Computed values

[r2SCAN] GaZnPdRh [P4mm], neutral Rh_{Ga}, 32 atoms per supercell, pure elements as reference: E_form = 1.51 eV
[HSE06] MgCoZn12 [C2/m], (100) surface, 10.4 Å film: E_vac − E_F = 4.09 eV
[PBEsol] AgKC2 [P4/mmm]: mean atomic volume = 23.5 Å^3/atom
[HSE06] ordered Ga0.5Al0.5As [Pm], neutral V_{Ga} (site 1 of 3), 48 atoms per supercell, pure elements as reference (remark: doubtful: it includes the strain energy of another functional's geometry): E_form = 4.69 eV
[PET-OMat-S (machine-learned potential)] PbSn5Te6 [C2/m]: mean atomic volume = 33.3 Å^3/atom
[PBEsol] ordered Ba0.5Sr0.5Te [R3m], As_{Te} (site 2 of 2), 1/14 substitution (remark: doubtful: the moment doesn't fit the electron count, so bands are partly filled on this k-mesh): net magnetic moment of the simulation cell (spin only) = 0.754 Bohr magnetons, maximum local spin moment = 0.408 Bohr magnetons
[PET-MAD-S 1.6 (machine-learned potential)] Mg2BiN [R-3m]: lowest Γ-point phonon frequency excluding acoustic modes (imaginary reported as negative) = 23.66 cm-1
[PBEsol+D3(BJ)] SnAg2BeSe4 [I-42m]: DOS within ~0.4 eV of E_F = 0.191 states/eV per atom
[r2SCAN] Mg2Hg4Se5S [P1]: ρ_calc = 6.365 g cm⁻³, average nearest-neighbour interatomic distance = 2.571 Å, a-axis lattice constant = 7.393 Å, length of lattice vector b = 7.430 Å, lattice constant c = 7.433 Å, average distance between S and its 4 nearest neighbours = 2.547 Å
[HSE06] ordered ZrW0.5Mo0.5C2 [P2/m], neutral V_{C} (next to 1 Mo, 2 W and 3 Zr), 32-site supercell: DOS within ~0.4 eV of E_F = 0.244 states/eV per atom
[BEEF-vdW] m-lanthanum orthoniobate, P_{O} (site 2 of 2), 1/16 substitution: net magnetic moment of the simulation cell (spin only) = 1 Bohr magnetons, maximum local spin moment = 0.287 Bohr magnetons
[r2SCAN+SOC] ordered In0.75Ga0.25P [I-42m], neutral Cu_{i}, 32 atoms per supercell, pure elements as reference (remark: doubtful: it includes the strain energy of another functional's geometry): E_form = 2.00 eV